According to LAK on r²SCAN geometries, an O atom (bonded to 4 In; 3.71 Å from the defect) at an O vacancy (charge +2; the missing O was bonded to 2 In and 1 Ga; nearest metals Ga at 1.9 Å, In at 2.5 Å, In at 2.8 Å, In at 3.2 Å and In at 3.6 Å) in amorphous In-Ga mixed oxide with a molar In-to-Ga ratio of 2:1 (remark: such values missed their lab check; a learned potential made the glass; includes a lasting rearrangement of the glass) has a ¹⁷O QCC (C_Q) of 2.23 MHz.